First-principles data

Calculations on manganese replacing gallium (MnGa) in ZnGaInO4 (P2/m) (cation-ordered cell, M = 4 μB at charge 0, M = 5 μB at charge -1) with r2SCAN (remark: one charge would lose its carrier to a band; this method missed its lab check) yield an ε(0/−1) − Ev of 2.33 eV and an Ec − ε(0/−1) of -0.54 eV.
Calculations on interstitial potassium (K_i) in corundum-type Ga2O3 with HSE06 + a hydrogenic model with r²SCAN's band mass (remark: a lower state may be missing; the host's gap may be too narrow; this method missed its lab check) yield an ε(+1/0) − Ev of 4.62 eV and an Ec − ε(+1/0) of 0.02 eV.
With r²SCAN+rVV10, we obtain for vanadium on W's site in free-standing monolayer 2H-WTe2 (remark: depends on the cell's size; such values missed their lab check) an ε(+1/0) − Ev of -0.23 eV, an Ec − ε(+1/0) of 1.41 eV and a (+1/0) charge transition level relative to the vacuum level of -5.11 eV.
With r²SCAN+rVV10, we obtain for an in-plane Se divacancy in free-standing puckered monolayer SnSe (remark: one charge is never the lowest in HSE06 (negative U); an unsure charge correction; such values missed their lab check) an ε(−1/−2) − Ev of 0.98 eV, an Ec − ε(−1/−2) of 0.41 eV and a (-1/-2) charge transition level relative to the vacuum level of -3.67 eV.
With r2SCAN, we obtain for germanium replacing zirconium (GeZr) in monoclinic ZrO2 (spin magnetic moments of 0 and 1 μB in charge states 0 and -1, respectively) (remark: one charge is never the lowest (negative U); this method missed its lab check) an ε(0/−1) − Ev of 3.24 eV and an Ec − ε(0/−1) of 0.91 eV.
With r2SCAN, we obtain for Si on Al's site next to interstitial O in alpha-Al2O3 (R-3c) (in its lowest form at each charge) (remark: not checked against measurements) an ε(+1/−1) − Ev of 3.03 eV, a linear pressure coefficient of ε(+1/-1) − E_VBM of -1 meV/GPa and a shift per unit pressure of the (+1/-1) trap depth measured from the conduction band edge, EC − ET of 50 meV/GPa.
Calculations on interstitial manganese (Mn_i) in wurtzite AlN (P63mc) with r²SCAN with HSE06 band edges (remark: a lower state may be missing; less sure for a partly filled d or f shell; a charge may not be stable; an unsure finite-size correction; the host's gap may be too narrow) yield an ε(+4/+3) − Ev of 0.30 eV and an Ec − ε(+4/+3) of 5.30 eV.
Calculations on the hydrogen-carbon pair (H_i–C_Si) in diamond cubic Si (Fd-3m) (spin magnetic moments of 0 and 1 μB in charge states +1 and 0, respectively) with HSE06 yield an ε(+1/0) − Ev of 0.23 eV and an Ec − ε(+1/0) of 0.91 eV.